Calculated properties

When CrNiRhIr (Pmm2, no. 25) is calculated with r²SCAN, the partial DOS of Cr 3d states at E_F per eV and Cr atom is 0.91, the partial DOS of Ni 3d states at E_F per eV and Ni atom is 1.10, the partial DOS of Rh 4d states at E_F per eV and Rh atom is 0.82 and the partial DOS of Ir 5d states at E_F per eV and Ir atom is 0.65.
We ran r²SCAN on LaAu6In (Pmm2, no. 25) and found that its partial DOS of La 5d states at E_F per eV and La atom is 0.72, its partial DOS of La 4f states at E_F per eV and La atom is 0.087, its partial DOS of Au 5d states at E_F per eV and Au atom is 0.081, its partial DOS of In 5s states at E_F per eV and In atom is 0.13 and its partial DOS of In 5p states at E_F per eV and In atom is 0.42.
When NbRhPd2 (I4/mmm) is calculated with r²SCAN, the partial DOS of Nb 4d states at E_F per eV and Nb atom is 0.44, the partial DOS of Rh 4d states at E_F per eV and Rh atom is 0.60 and the partial DOS of Pd 4d states at E_F per eV and Pd atom is 0.23.
When TiWCr4 (F-43m) is calculated with r²SCAN, the partial DOS of Ti 3d states at E_F per eV and Ti atom is 0.82, the partial DOS of W 5d states at E_F per eV and W atom is 0.61 and the partial DOS of Cr 3d states at E_F per eV and Cr atom is 0.88.
When RbAg2MoBr8 (P-1) is calculated with r2SCAN+U+rVV10, the partial DOS of Ag 4d states at E_F per eV and Ag atom is 0.43, the partial DOS of Mo 4d states at E_F per eV and Mo atom is 0.58 and the partial DOS of Br 4p states at E_F per eV and Br atom is 0.48.
When Mn3I7Br (P3m1, no. 156) is calculated with r2SCAN+U+rVV10, the partial DOS of Mn 3d states at E_F per eV and Mn atom is 0.28, the partial DOS of I 5p states at E_F per eV and I atom is 1.06 and the partial DOS of Br 4p states at E_F per eV and Br atom is 0.17.
When NiPt3 (Cmmm, no. 65) is calculated with r²SCAN, the partial DOS of Ni 3d states at E_F per eV and Ni atom is 0.76 and the partial DOS of Pt 5d states at E_F per eV and Pt atom is 0.82.
When Rh3Zn3Sb (R-3m, no. 166) is calculated with r²SCAN, the partial DOS of Rh 4d states at E_F per eV and Rh atom is 0.67, the partial DOS of Zn 3d states at E_F per eV and Zn atom is 0.007, the partial DOS of Sb 5s states at E_F per eV and Sb atom is 0.064 and the partial DOS of Sb 5p states at E_F per eV and Sb atom is 0.39.
We ran r²SCAN on Y8C3NSe4 (R-3m, no. 166) and found that its partial DOS of Y 4d states at E_F per eV and Y atom is 0.26, its partial DOS of C 2p states at E_F per eV and C atom is 0.046, its partial DOS of N 2p states at E_F per eV and N atom is 0.023 and its partial DOS of Se 4p states at E_F per eV and Se atom is 0.034.
When Sr3In3Sn (C2/m) is calculated with r²SCAN, the partial DOS of Sr 4d states at E_F per eV and Sr atom is 0.38, the partial DOS of In 5s states at E_F per eV and In atom is 0.034, the partial DOS of In 5p states at E_F per eV and In atom is 0.45, the partial DOS of Sn 5s states at E_F per eV and Sn atom is 0.033 and the partial DOS of Sn 5p states at E_F per eV and Sn atom is 0.17.
When La2RhIn6Sn2 (P4/mmm, no. 123) is calculated with r²SCAN, the partial DOS of La 5d states at E_F per eV and La atom is 0.39, the partial DOS of La 4f states at E_F per eV and La atom is 0.15, the partial DOS of Rh 4d states at E_F per eV and Rh atom is 0.38, the partial DOS of In 5s states at E_F per eV and In atom is 0.064, the partial DOS of In 5p states at E_F per eV and In atom is 0.24 and the partial DOS of Sn 5s states at E_F per eV and Sn atom is 0.065.
We ran r²SCAN on TaNi5Zn2 (I4/mmm, no. 139) and found that its partial DOS of Ta 5d states at E_F per eV and Ta atom is 0.43, its partial DOS of Ni 3d states at E_F per eV and Ni atom is 0.27 and its partial DOS of Zn 3d states at E_F per eV and Zn atom is 0.008.
We ran r²SCAN on Pd8ZnIn2 (C2/m, no. 12) and found that its partial DOS of Pd 4d states at E_F per eV and Pd atom is 0.30, its partial DOS of Zn 3d states at E_F per eV and Zn atom is 0.005, its partial DOS of In 5s states at E_F per eV and In atom is 0.056 and its partial DOS of In 5p states at E_F per eV and In atom is 0.31.
When Ag2InSe2S (Cc, no. 9) is calculated with r2SCAN+rVV10, the partial DOS of Ag 4d states at E_F per eV and Ag atom is 0.41, the partial DOS of In 5s states at E_F per eV and In atom is 0.009, the partial DOS of In 5p states at E_F per eV and In atom is 0.040, the partial DOS of Se 4p states at E_F per eV and Se atom is 0.72 and the partial DOS of S 3p states at E_F per eV and S atom is 0.78.
We ran r²SCAN on Sr2Ir3Sn5 (Ibam) and found that its partial DOS of Sr 4d states at E_F per eV and Sr atom is 0.35, its partial DOS of Ir 5d states at E_F per eV and Ir atom is 0.49, its partial DOS of Sn 5s states at E_F per eV and Sn atom is 0.039 and its partial DOS of Sn 5p states at E_F per eV and Sn atom is 0.33.
When HfIrIn (P-62m) is calculated with r²SCAN, the partial DOS of Hf 5d states at E_F per eV and Hf atom is 0.32, the partial DOS of Ir 5d states at E_F per eV and Ir atom is 0.33, the partial DOS of In 5s states at E_F per eV and In atom is 0.011 and the partial DOS of In 5p states at E_F per eV and In atom is 0.21.